| compound | case | method | remark | thermodynamic transition level ε(+1/0) relative to the valence band maximum of amorphous InGaZnO₄ [eV] |
|---|---|---|---|---|
| hydrogen interstitial close to the amorphous SiO₂/amorphous InGaZnO₄ interface | distance to interface 1 = 0.9 Å, in a-InGaZnO₄, CN(O) = 1 at q = +1, CN(Ga) = 2 at q = -1 | HISS | one site in one model; one charge is only metastable; the same calculation in HSE06 missed its lab check | 6.58 |